Simulation summary

[LAK] Pd₈In₂Se [P4/mmm]: electronic DOS in a window of about ±0.4 eV centered on the Fermi energy = 0.302 states/eV per atom
[rSCAN] CuMnSb [I-4m2], +2% biaxial strain in the (001) plane: electronic DOS in a window of about ±0.4 eV centered on the Fermi energy = 0.192 states/eV per atom, maximum local spin moment = 4.224 μ_B [experiment: unstrained CuMnSb (cubic, F-43m): ordered moment 3.9 μB (for Mn, 4.2 K)]
[r2SCAN] Ti2VSnSe8 [P-3m1], -3.6% biaxial strain in the (0001) plane: electronic DOS in a window of about ±0.4 eV centered on the Fermi energy = 0.329 states/eV per atom, spin polarization ratio near the Fermi energy = 34.80 %, maximum local spin moment = 1.291 μ_B
[LDA] CoNiSi4 [C2/m], +3% biaxial strain in the (001) plane, other dimensions held (remark: doubtful: the average over energy may be far from the value at the Fermi level itself, and can even change the other way): electronic DOS in a window of about ±0.4 eV centered on the Fermi energy = 0.212 states/eV per atom
[PBEsol] ZrCo6Ge3Si3 [P-6m2]: electronic DOS in a window of about ±0.4 eV centered on the Fermi energy = 0.670 states/eV per atom
[PBEsol] Mn₃Fe₈Co [R32]: electronic DOS in a window of about ±0.4 eV centered on the Fermi energy = 1.274 states/eV per atom
[vdW-DF-C09] Fe₂PtNi₉ [P4/mmm]: electronic DOS in a window of about ±0.4 eV centered on the Fermi energy = 1.063 states/eV per atom, spin polarization ratio near the Fermi energy = -49.15 %, maximum local spin moment = 2.725 μ_B
[r2SCAN] CsGa₇ [R-3m], +2% uniaxial strain along [0001]: electronic DOS in a window of about ±0.4 eV centered on the Fermi energy = 0.195 states/eV per atom, E(ε) − E(0) = 1.975 meV per atom, tension-positive uniaxial stress = 1.594 GPa
[PW91] cubic SrFeO₃, spins alternating (110) planes: electronic DOS in a window of about ±0.4 eV centered on the Fermi energy = 0.289 states/eV per atom, maximum local spin moment = 2.937 μ_B [experiment: SrFeO3 (cubic perovskite, Pm-3m): ordered moment 2.7 μB (for Fe, spiral order, near-stoichiometric oxygen)]
[PBE] RuCoNi₂Si₈ [P2/m], -2.4% biaxial strain in the (001) plane: electronic DOS in a window of about ±0.4 eV centered on the Fermi energy = 0.281 states/eV per atom, E(ε) − E(0) = 11.82 meV per atom, ⟨σ∥⟩ (tension positive) = -6.074 GPa
[PBEsol] La₂TiAl₃O₉ [Cmmm], at 3 GPa: electronic DOS in a window of about ±0.4 eV centered on the Fermi energy = 0.172 states/eV per atom, spin polarization ratio near the Fermi energy = 99.17 %, maximum local spin moment = 0.944 μ_B
[PBE] SnPbSi₄Ge₆ [Pm], -4.5% biaxial strain in the (010) plane, other dimensions held: electronic DOS in a window of about ±0.4 eV centered on the Fermi energy = 0.057 states/eV per atom, E(ε) − E(0) = 52.62 meV per atom, ⟨σ∥⟩ (tension positive) = -8.192 GPa